Computed values

[r²SCAN] Co₂HfIn (Fm3̄m, No. 225): calculated E_g = 0.00 eV
[HSE06] C₈H₄N₂ (Pmn2₁, No. 31): calculated E_g = 4.29 eV
[HSE06] Ra₃In₂O₅Cl₂ (I4/mmm, No. 139): calculated E_g = 2.51 eV
[r²SCAN] LiGaSnF₆ (P312, No. 149): calculated E_g = 4.34 eV
[HSE06] Fr2AgAmBr6 (Fm-3m): calculated E_g = 2.00 eV
[HSE06] AlHf₃N₂ (P6₃/mmc, No. 194): calculated E_g = 0.00 eV
[HSE06] Tl₂Nb₆VCl₁₈ (R3̄, No. 148): calculated E_g = 1.29 eV
[HSE06] Hg₃GeS₂F₆ (C2/m, No. 12): calculated E_g = 4.06 eV
[HSE06] Co₂Zn (C2/m, No. 12): calculated E_g = 0.00 eV
[HSE06] KAlP (C2/m, No. 12): calculated E_g = 1.11 eV
[HSE06] ScAlV₂O₆ (P1, No. 1): calculated E_g = 2.61 eV
[HSE06] SrLaMgNbO₆ (I4̄, No. 82): calculated E_g = 5.16 eV